Simulation summary

| crystal | space group | system | measured | theory | remark | result |
|---|---|---|---|---|---|---|
| Hf5IrGa2 | No. 69 | scandium substitutional on hafnium (6-fold site), 1 out of 20 | - | r2SCAN | - | density of electronic states g(E) within roughly 0.4 eV on either side of the Fermi level 0.934 states/eV per atom |
| φ-AgIn2 | No. 140 | hafnium substitutional on indium, 1 out of 16 | - | LDA | - | density of electronic states g(E) within roughly 0.4 eV on either side of the Fermi level 0.434 states/eV per atom |
| Ta2CrSe4Te2 | No. 156 | chlorine substitutional on selenium (site 4 of 4), 6.25% Cl-doped | - | rVV10 | doubtful | density of electronic states g(E) within roughly 0.4 eV on either side of the Fermi level 0.543 states/eV per atom; electron spin polarization in an energy window around E_F -1.01 %; maximum atom-resolved spin moment 1.903 Bohr magnetons |
| Sc8C3Se4O | R-3m | - | - | v2-sregTM | - | density of electronic states g(E) within roughly 0.4 eV on either side of the Fermi level 0.288 states/eV per atom |
| LaPtCu4 | No. 187 | silver substitutional on platinum, 1 out of 6 | - | r2SCAN | - | density of electronic states g(E) within roughly 0.4 eV on either side of the Fermi level 0.472 states/eV per atom |
| La6GeSe5 | No. 12 | phosphorus substitutional on selenium (site 3 of 3), 1 out of 15 | - | PBEsol | - | density of electronic states g(E) within roughly 0.4 eV on either side of the Fermi level 0.477 states/eV per atom |
| Ba3Pt3Ga | No. 2 | - | - | HSE06 | - | density of electronic states g(E) within roughly 0.4 eV on either side of the Fermi level 0.377 states/eV per atom |
| Au7Zn2Ga2 | No. 44 | - | - | r2SCAN+SOC | - | density of electronic states g(E) within roughly 0.4 eV on either side of the Fermi level 0.272 states/eV per atom |
| ordered In2.5Al0.5N2P | No. 156 | - | - | r2SCAN | - | density of electronic states g(E) within roughly 0.4 eV on either side of the Fermi level 0.081 states/eV per atom |
| AlB2-type chromium diboride | - | rhenium substitutional on chromium, 1 out of 8 | - | r2SCAN+SOC | - | density of electronic states g(E) within roughly 0.4 eV on either side of the Fermi level 0.354 states/eV per atom; total spin magnetic moment of the cell 14.86 Bohr magnetons; maximum atom-resolved spin moment 2.297 Bohr magnetons; largest magnitude of the atomic orbital moment μ_L 0.078 Bohr magnetons |
| Sn2AsTe | No. 164 | neutral tin vacancy (next to 6 Te), 36-atom simulation cell | - | HSE06 | - | density of electronic states g(E) within roughly 0.4 eV on either side of the Fermi level 0.389 states/eV per atom |
| Cu3Au-type PtCu3 | - | arsenic substitutional on copper, 1 out of 24 | - | PBEsol | - | density of electronic states g(E) within roughly 0.4 eV on either side of the Fermi level 0.357 states/eV per atom |
| Hf2IrSi2 | No. 12 | zinc substitutional on silicon, 1 out of 12 | - | PBEsol | - | density of electronic states g(E) within roughly 0.4 eV on either side of the Fermi level 0.347 states/eV per atom |
| Ca3Au4Sn | No. 166 | platinum substitutional on gold (14-fold site), 1 out of 16 | - | SCAN+rVV10 | - | density of electronic states g(E) within roughly 0.4 eV on either side of the Fermi level 0.374 states/eV per atom |
| L12 triiron aluminide | - | - | Fe3Al (Fm-3m): Young's modulus = 140 GPa | PBEsol | - | density of electronic states g(E) within roughly 0.4 eV on either side of the Fermi level 0.726 states/eV per atom; electron spin polarization in an energy window around E_F -21.42 %; arithmetic mean of the Voigt and Reuss shear moduli 56.24 GPa; VRH Young's modulus 152.8 GPa; C11 193.5 GPa; C12 173.2 GPa |
| AgCu3Al6 | No. 156 | tin substitutional on aluminum (site 4 of 6), 1 out of 24 | - | SOGGA | - | density of electronic states g(E) within roughly 0.4 eV on either side of the Fermi level 0.287 states/eV per atom |